Simulation summary

Task: estimate the r2SCAN result for NbSi (niobium silicide) in P2_12_12_1.
Answer: N_4d(EF) of Nb in states/(eV·Nb atom) 0.55 and N_3p(EF) of Si in states/(eV·Si atom) 0.12